Within GGA-PBEsol, Al2InSc2N5 (R-3m) (-1% axial strain in the [0001] direction) is found to have a mean strain normal to the load axis of 0.180 %.
YAl5N6 (P-3m1) was studied in rSCAN, where its directionally averaged hole effective mass (harmonic mean) equals 0.488 m₀.
zinc blende CuBr ((001) biaxial strain, ε = +1%) was studied in PET-OMAD-S (machine-learned potential), where its ΔE vs. the undeformed cell equals 0.371 meV atom⁻¹ and its average in-plane normal stress (+ tensile, − compressive) equals 0.267 GPa.
ordered In0.5Al0.5P (R3m) ((0001) biaxial strain, ε = -1%) was studied in vdW-DF-cx, where its directionally averaged hole effective mass (harmonic mean) equals 0.298 m₀.
Within PW91, Ni3Pd3FeMn (Amm2) is found to have a calculated band-gap energy of 0.00 eV.
Within GFN1-xTB (tight binding), ordered Si0.5Sn0.5 (P63mc) is found to have a volume of 27.5 Å3/atom.
Within PET-OMat-S (machine-learned potential), AlPdHf (F-43m) is found to have a ΔH_f of -0.53 eV/atom.
Within r²SCAN+D3(BJ), GeBr4 (P-43m) (+4.5% biaxial strain in the (001) plane, other dimensions held) (remark: doubtful) is found to have an electron band mass of 0.67 m₀.